{"formula": "Pnma Ru2Si(001) on P4/mmm Sr2Nb5O9(001), fit 2", "xc": "r²SCAN+rVV10", "ideal work of separation (W_sep) [J/m^2]": 1.73, "shortest interatomic distance across the interface [Å]": 2.26, "contact potential difference Φ(Ru2Si) − Φ(Sr2Nb5O9) [eV]": 1.78}
{"formula": "CaHI(001) deposited on CuInSe2(110)", "xc": "r²SCAN+rVV10", "ideal work of separation (W_sep) [J/m^2]": 0.223, "shortest interatomic distance across the interface [Å]": 3.54, "interfacial dipole energy [eV]": -0.259}
{"formula": "Si1−xGex (x = 0.90625)/Hg0.125Zn0.125Mg0.75S interface, strained to GaAs (110)", "xc": "HSE06 + spin-orbit coupling", "remark": "this method failed a lab check: barrier for electrons", "conduction band step from Si0.09375Ge0.90625 to Hg0.125Zn0.125Mg0.75S [eV]": 0.0699}
{"formula": "Mg3Nb6O11(11-20) deposited on HfSe3(001)", "xc": "r²SCAN+rVV10", "ideal work of separation (W_sep) [J/m^2]": 1.16, "shortest interatomic distance across the interface [Å]": 2.41, "interfacial dipole energy [eV]": -1.74}